First-principles data

With r2SCAN, we obtain for non-crystalline 80.2ZnO·19.8Al₂O₃ (remark: a learned potential made the glass) an ε_s of 11.4.
With r2SCAN, we obtain for non-crystalline Al₀.₅Si₀.₅O₁.₅₂₄N₀.₁₅₁ (remark: a learned potential made the glass) an ε_s of 6.63.
With r2SCAN, we obtain for non-crystalline 66.7SiO₂·18.7K₂O·14.7Na₂O (remark: a learned potential made the glass) an ε_s of 5.89.
With r2SCAN, we obtain for non-crystalline Ge₂₀Sb₅Te₂₇S₄₈ (remark: a learned potential made the glass) an ε_s of 13.1.
With r2SCAN, we obtain for non-crystalline As₅Se₉₅ (remark: a learned potential made the glass) an ε_s of 7.95.
Calculations on amorphous Si70Al30 oxynitride with 50% N with r2SCAN (remark: a learned potential made the glass) yield an ε_s of 7.30.
Calculations on non-crystalline 59.1SiO₂·13.6La₂O₃·19.3TiO₂·8CaO with r2SCAN (remark: a learned potential made the glass) yield an ε_s of 10.6.
Calculations on amorphous Hf62Al38 oxynitride with 50% N with r2SCAN (remark: a learned potential made the glass) yield an ε_s of 19.4.
With r2SCAN, we obtain for amorphous silicon boron oxynitride (B/(Si+B) = 0.35, N/(N+O) = 0.2) (remark: a learned potential made the glass) an ε_s of 4.35.
Calculations on non-crystalline 64.8Al₂O₃·25.7Ta₂O₅·9.5HfO₂ with r2SCAN (remark: a learned potential made the glass) yield an ε_s of 10.9.
Calculations on non-crystalline Hf₀.₈Si₀.₂O₀.₈N₀.₈ with r2SCAN (remark: a learned potential made the glass) yield an ε_s of 20.6.
With r2SCAN, we obtain for non-crystalline Si₀.₈₄La₀.₁₆O₀.₃₃₄N₁.₀₅₇ (remark: a learned potential made the glass) an ε_s of 11.0.
Calculations on non-crystalline Si₀.₆₃Mg₀.₃₇O₁.₀₄₈N₀.₃₈₈ with r2SCAN (remark: a learned potential made the glass) yield an ε_s of 8.30.
With r2SCAN, we obtain for amorphous Si15Ge10Te40Se35 (remark: a learned potential made the glass) an ε_s of 12.1.
Calculations on non-crystalline 57.1SiO₂·25.7B₂O₃·17.1Al₂O₃ with r2SCAN (remark: a learned potential made the glass) yield an ε_s of 4.08.
With r2SCAN, we obtain for non-crystalline Ge₂₀Sb₂₈Te₅Se₄₇ (remark: a learned potential made the glass) an ε_s of 24.4.